Calculated properties

* TiN(111), with a full layer of NH in the places of the next N, Cl atom (bonded to Al; accepting 2 H bonds from N; one of 3 alike) of intact adsorbed AlCl3, coverage 1.08 per nm²: RPBE ΔSCF on r2SCAN+rVV10 geometries (remark: its lab check passed, but had no case like this; an idealized termination; a bond of the surface opens) core-level Cl 2p3/2 binding energy (from the Fermi level, calibrated to one measured line) 199.13 eV
* hydroxyl-covered m-HfO2(-111) with terminal OH at 2.3/nm², bridging OH at 2.3/nm² and H2O at 2.3/nm², Cl atom (in Cl3Si; bonded to Si) of reacted SiCl4 (split into Cl3Si (on Hf and O) and Cl (with no bond to the surface)), θ = 0.76 nm⁻²: r2SCAN ΔSCF on r2SCAN+rVV10 geometries (remark: its lab check passed, but had no case like this; other products may be lower) core-level Cl 2p3/2 binding energy (from the vacuum level of the adsorbate-free surface, calibrated to one measured line) 203.13 eV
* α-cristobalite SiO2(101) with 4.9 single silanols per nm², Cl atom (in Cl3HOV; bonded to V; one of 2 alike) of the adsorbed product of the step O-H* + VOCl3 → O-VCl3(OH)*, coverage 0.61 per nm²: PBEsol ΔSCF on r2SCAN+rVV10 geometries (remark: its lab check passed, but had no case like this; the product may have lower forms) core-level Cl 2p3/2 binding energy (from the vacuum level of the adsorbate-free surface, calibrated to one measured line) 204.52 eV
* uncovered (0001) face of cobalt, Cl atom (bonded to 3 Co of the surface) of adsorbed atomic Cl, θ = 1.19 nm⁻²: RPBE ΔSCF on r2SCAN+rVV10 geometries core-level Cl 2p3/2 binding energy (from the Fermi level, calibrated to one measured line) 198.75 eV
* bixbyite In2O3 exposing an adsorbate-free (111) plane, Cl atom (in BCl2; bonded to B; one of 2 alike) of reacted BCl3 (split into BCl2 (on O) and Cl (on In)), θ = 0.56 nm⁻²: HSE06 ΔSCF on r2SCAN+rVV10 geometries (remark: its lab check passed, but had no case like this; other products may be lower) core-level Cl 2p3/2 binding energy (from the vacuum level of the adsorbate-free surface, calibrated to one measured line) 204.94 eV
* clean Si(100)-p(2×2) with buckled dimers, Cl atom (bonded to Mo) of intact adsorbed MoCl5, θ = 0.85 nm⁻²: r2SCAN ΔSCF on r2SCAN+rVV10 geometries (remark: its lab check passed, but had no case like this; may be in another magnetic state; at best metastable, as a reacted form is lower; less sure, as electrons probably drifted into a level that the hole pulls down) core-level Cl 2p3/2 binding energy (from the vacuum level of the adsorbate-free surface, calibrated to one measured line) 203.65 eV
* bare monoclinic ZrO2(-111), Cl atom (bonded to B) of intact adsorbed BCl3, coverage 0.75 per nm²: HSE06 ΔSCF on r2SCAN+rVV10 geometries (remark: its lab check passed, but had no case like this) core-level Cl 2p3/2 binding energy (from the vacuum level of the adsorbate-free surface, calibrated to one measured line) 204.08 eV
* uncovered (111) face of iridium, Cl atom (in Cl3W; bonded to W) of the adsorbed product of the step WCl4* → WCl3* + Cl* (earlier: WCl5 dissociates at its bond to Cl), θ = 0.98 nm⁻²: RPBE ΔSCF on r2SCAN+rVV10 geometries (remark: its lab check passed, but had no case like this; the product may have lower forms; a charge-transfer final state, so the main line may lie higher) core-level Cl 2p3/2 binding energy (from the Fermi level, calibrated to one measured line) 197.83 eV
* pristine NiAl(110), Cl atom (bonded to Nb, and to Al of the surface; one of 4 alike) of intact adsorbed NbCl5, θ = 1.08 nm⁻²: r2SCAN ΔSCF on r2SCAN+rVV10 geometries (remark: its lab check passed, but had no case like this) core-level Cl 2p3/2 binding energy (from the Fermi level, calibrated to one measured line) 198.46 eV
* uncovered (111) face of copper, Cl atom (bonded to 3 Cu of the surface; one of 2 alike) of the adsorbed product of the step SiH2Cl* → SiH2* + Cl* (earlier: SiH2Cl2 dissociates at its bond to Cl), θ = 1.14 nm⁻²: PBEsol ΔSCF on r2SCAN+rVV10 geometries (remark: its lab check passed, but had no case like this; the product may have lower forms) core-level Cl 2p3/2 binding energy (from the Fermi level, calibrated to one measured line) 198.32 eV
* amorphous Al2O3 on amorphous InGaZnO4, added Cl atom (bonded to 1 Ga at 2.41 Å and 1 Zn at 2.46 Å with an angle of 142°; 0.6 Å into the amorphous InGaZnO4 from the interface) at an O vacancy with added 2 Cl (charge 0; 0.9 Å into the amorphous InGaZnO4 from the interface) in a stack: HSE06 ΔSCF (remark: atoms' shifts narrowly missed their lab check; one small model of the interface; includes a wider rearrangement of the stack) core-level Cl 2p3/2 binding energy (from the valence band maximum of amorphous InGaZnO4, calibrated to one measured line) 196.04 eV
* pristine GaN(10-10), Cl atom (bonded to Ga of the surface) of reacted SiHCl3 (split into Cl2HSi (on Ga and N) and Cl (on Ga)), θ = 1.01 nm⁻²: HSE06 ΔSCF on r2SCAN+rVV10 geometries (remark: its lab check passed, but had no case like this; other products may be lower) core-level Cl 2p3/2 binding energy (from the vacuum level of the adsorbate-free surface, calibrated to one measured line) 203.45 eV
* pristine GaAs(110), Cl atom (in Cl5Si2; bonded to Si; one of 5 alike) of reacted Si2Cl6 (split into Cl5Si2 (on As) and Cl (on Ga)), θ = 0.74 nm⁻²: HSE06 ΔSCF on r2SCAN+rVV10 geometries (remark: its lab check passed, but had no case like this; other products may be lower) core-level Cl 2p3/2 binding energy (from the vacuum level of the adsorbate-free surface, calibrated to one measured line) 205.16 eV
* hydroxylated hexagonal La2O3(0001), with 10.0 OH per nm², Cl atom (bonded to 3 La of the surface; accepting an H bond from O) of reacted SiHCl3 (split into Cl2HSi (on O) and Cl (on La)), coverage 0.83 per nm²: r2SCAN ΔSCF on r2SCAN+rVV10 geometries (remark: its lab check passed, but had no case like this; one of several forms of this termination; the surface is metastable, as it has a lower form; other products may be lower; a little less sure, as it converged slowly) core-level Cl 2p3/2 binding energy (from the vacuum level of the adsorbate-free surface, calibrated to one measured line) 201.67 eV
* α-Al2O3(0001) after hydroxylation, with 5.1 OH/nm² in terminal and 5.1 OH/nm² in bridging positions, Cl atom (bonded to Al of the surface) of reacted BCl3 (split into BCl2 (on O) and Cl (on Al)), θ = 0.73 nm⁻²: PBEsol ΔSCF on r2SCAN+rVV10 geometries (remark: its lab check passed, but had no case like this; other products may be lower) core-level Cl 2p3/2 binding energy (from the vacuum level of the adsorbate-free surface, calibrated to one measured line) 204.45 eV